DFT results

Within r2SCAN meta-GGA, a (110) slab of MnRh₂Ga intermetallic (Fm3̄m, no. 225) (slab thickness = 4.2 Å) is found to have an electron spin polarization in an energy window around E_F of 30.61 % and a largest local spin magnetic moment μ_spin of 4.171 μ_B.